Formula & Symmetry & Case & Method & Remark & Result \\
\hline
the reaction SiCl3F* → SiCl2F* + Cl* on Si-terminated Mo5Si3(110) & - & - & harmonic transition-state theory on optB88-vdW//rev-vdW-DF2 & the same calculation in rev-vdW-DF2 missed its lab check on barriers & log10 k$_{fwd}$ (s⁻¹) at 200 °C 5.5; log10 k$_{fwd}$ (s⁻¹) at 300 °C 6.7; log10 k$_{fwd}$ (s⁻¹) at 400 °C 7.5; log10 of the reverse reaction rate per site in s⁻¹ at unit coverages and 300 °C -5.3; log10 of the probability of reaction per surface impingement from the gas at 300 °C -5.5 \\
amorphous indium gallium zinc oxide with an atomic ratio of In:Ga:Zn = 3:1:2 & - & O atom (neighbours Ga at 1.90 Å (which has 5 O), In at 2.04 Å (5 O), In at 2.20 Å (6 O)), quenched, defect-free, sample ID 2 & LAK ΔSCF on r²SCAN geometries & not checked against measurements; a learned potential made the glass & O 1s XPS binding energy shift vs. the mean over O atoms in the defect-free film -0.15 eV \\
oxygen interstitial defect in a-In-Zn-O, In/Zn = 1/2 & - & peroxo species when q = 0, r(O–Zn) = 2.04, 2.05, 2.11 Å and, for the partner atom, r(O′–Zn) = 2.01, 2.02 Å & r2SCAN & a learned potential made the glass; not checked against measurements, and a related check on crystals missed; a single hole may be bound too weakly; one site in one model & E$_{c}$ − ε(0/−1) 0.01 eV; ε(0/−1) − E$_{v}$ 0.90 eV \\
OH- and NH-terminated β-Si$_{3}$N$_{4}$(0001) (6.0 OH/nm², 6.0 NH/nm²) & - & tetrakis(dimethylamido)hafnium adsorbed on a full inhibitor layer of bis(dimethylamino)dimethylsilane (bound by SiMe2(NMe2)2 + H* → SiC4H12N* + C2H7N; 2.0 per nm²), less one molecule per cell,, cell footprint 1.50 nm², gas pressure set to 10 Pa & transition-state theory on rev-vdW-DF2//r²SCAN+rVV10 & not checked against measurements; the slab has a lower form; with estimated vibrations & log10 θ$_{eq}$ of the intact molecule at 250 °C, neglecting reactions -6.3 \\
the fcc Cu(111) / one sheet of graphene / hcp Ru(0001) junction & - & listed from the bottom up, matched at 16:16:13 surface cells, strained by up to 1.8%, each crystal's close-packed rows turned from the last one's by 0° then 14°, taking the sheet's zigzag rows & r²SCAN + Landauer transport & this method missed its lab check on sharp joins of pure metals; an idealized interface & area-specific resistance 3.90 fΩ m²; mean probability of electron backscattering into the lower Cu for incidence from that side 80.9 %; electron reflection coefficient R (mean), top Ru side incidence 87.1 %; Landauer G/A 0.2154 ×10¹⁵ S/m² \\
dissociation of Ta(NH$_{2}$)F$_{3}$* into Ta(NH$_{2}$)F$_{2}$* and F* on N-terminated ε-TaN(10$\bar{1}$1) & - & - & harmonic transition-state theory on RPBE//rev-vdW-DF2 & - & log10 k$_{fwd}$ (s⁻¹) at 200 °C 10.0; log10 k$_{fwd}$ (s⁻¹) at 300 °C 10.6; log10 k$_{fwd}$ (s⁻¹) at 400 °C 11.1; log10 of the reverse reaction rate per site in s⁻¹ at unit coverages and 300 °C 5.0 \\
monoclinic O$_{2}$Zr & P2$_{1}$/c, #14 & point defect Pd$_\text{Zr}$ & r²SCAN with HSE06 band edges & a charge may not be stable & ZPL energy for electron capture by the -1 charge state 2.70 eV; lattice relaxation energy for electron capture by the -1 charge state 1.85 eV; mean phonon energy of the q → q − 1 electron-capture transition with q = -1 38 meV; classical barrier for nonradiative electron capture in the -1 charge state 0.10 eV; PL FWHM (300 K, electron capture, initial charge -1) 0.79 eV \\
amorphous indium gallium zinc oxide with an atomic ratio of In:Ga:Zn = 2:1:2 & - & In atom (with a share of the trapped electrons; neighbours O at 2.14, 2.18, 2.33 and 2.60 Å; nearest metal In at 2.81 Å; 4.12 Å from the defect) at interstitial H (charge -1; as a hydroxyl; nearest metals Zn at 2.3 Å, Zn at 2.4 Å, In at 2.5 Å, In at 2.7 Å and In at 3.3 Å) & LAK on r²SCAN geometries & such values missed their lab check, which had only other elements; a learned potential made the glass; metals trap two of the electrons, and in HSE06 such forms are almost never as stable as charge +1; includes a lasting rearrangement of the glass & ¹¹⁵In quadrupolar coupling constant C_Q -334 MHz; EFG asymmetry parameter η 0.53 \\
w-AlN:Yb with Yb at 33.3% of cation sites & - & zero pressure, single Al$_{32}$Yb$_{16}$N$_{48}$ SQS realization, uniform (no nucleation or domain walls) switching through the layered hexagonal structure & PBEsol & not checked against measurements & polarization switching barrier 142.9 meV per formula unit; energy offset of the reversed-polarization state from the starting state, without dopant migration 1.7 meV per formula unit; P$_{s}$ = ΔP/2 along the c axis 106.6 μC/cm2 \\
the reaction CCCC* → CCC* + C* on Al-terminated Al3Ti(110) & - & - & r²SCAN+rVV10//rev-vdW-DF2 & the same calculation in rev-vdW-DF2 missed its lab check; the surface itself rearranges & activation barrier relative to the adsorbed reactant 0.53 eV \\
hydrogenated amorphous silicon carbonitride (SiCN:H) with 21% H (modelled as Si46N32C26H28) & - & reaction Si-C + NH3 → Si-NH2 + H-C of one molecule with one Si-C bond, at one 1.92 Å bond picked for a low transition state, with the attacked Si bonded to 1 H, 1 N and 2 C, and the leaving C to 1 H and 3 Si at angles of 97°, 112° and 133° to the bond & transition-state theory on r²SCAN+rVV10 & not checked against measurements; the glass is a bond-switching model; this glass's gap and easiest reactions may be those of defects; may be several orders of magnitude too high; no tunnelling or back reaction & log10 rate coefficient (s⁻¹, molecule already at the bond, 25 °C) -5.0; log10 of the number of reactions per bond per second at 25 °C when equilibrated with the gas at 1 bar -6.8 \\
bare TiSi$_{2}$ (C54) (001) & - & HfCl4 adsorbed on a full inhibitor layer of (dimethylamino)trimethylsilane (bound by SiMe3(NMe2) → SiC3H9* + C2H6N*; 1.3 per nm²), simulation cell cross-section 1.57 nm² & optB88-vdW//r²SCAN+rVV10 & not checked against measurements; it binds more strongly between the inhibitors; the slab has a lower form & E$_{ads}$ of the molecule (negative = bound) -0.68 eV \\
Ca2Ir2Si & C2/c & r2SCAN structure, axes b < c < a & r²SCAN + Boltzmann transport with a constant mean free path & not checked against measurements & Δρ$_{⊥}$/ρ$_{0}$ (orbital, averaged over three axes, Bλ = 100 T·nm) 1.8 %; Δρ$_{⊥}$/ρ$_{0}$ (orbital, averaged over three axes, Bλ = 1000 T·nm) 48 %; orbital Δρ$_{∥}$/ρ$_{0}$ averaged over three axes at Bℓ = 100 T·nm 0.90 %; orbital Δρ$_{∥}$/ρ$_{0}$ averaged over three axes at Bℓ = 1000 T·nm 25 % \\
amorphous In-Ga-Zn oxide (In:Ga:Zn = 4:1:1) & - & O atom (bonded to 1 In, 1 Ga and 2 Zn at 1.85 to 2.32 Å), defect-free, quenched sample 3 & HSE06 on r²SCAN geometries & such values missed their lab check; a learned potential made the glass & ¹⁷O QCC (C_Q) -3.35 MHz \\
single-crystal rhodium with (111) surface orientation & - & - & PBEsol & - & E$_{vac}$ − E$_{F}$ 5.3 eV \\
Ru(0001) (bare) versus SiOCH, represented by methylated amorphous SiO$_{2}$ with 2.8 Si–CH$_{3}$ and 1.4 OH per nm² & - & initial uptake of bis(2,4-dimethylpentadienyl)ruthenium after the inhibitor aniline (100 Pa; a layer with a one-molecule gap in each cell wherever it stays), precursor pressure of 10 Pa & transition-state theory on optB88-vdW//r²SCAN+rVV10 (no better than guessing on published processes) & r2SCAN+rVV10 missed its lab check on sticking probabilities; first steps on ideal surfaces, not a film's selectivity; one patch of a glass that a learned potential made; the slab may have a lower form; this approach missed its lab check on selectivity; uptake on Ru(0001) may be too high; uptake on SiOCH is rough & log10 of the ratio of the uptake rate on Ru(0001) to that on SiOCH at 150 °C 7.7; log10 of the ratio of the uptake rate on Ru(0001) to that on SiOCH at 250 °C 7.0; log10 of the ratio of the uptake rate on Ru(0001) to that on SiOCH at 350 °C 6.6 \\